1. W4Cu3 (Fmm2): EAM (force field) (remark: doubtful: it relaxed to a cell whose proportions differ from the given one's by over 8%) V/N 15.0 A^3/atom
2. Sr2SnFeO6 (No. 225): AM05 total magnetic moment per atom 0.39 Bohr magnetons per atom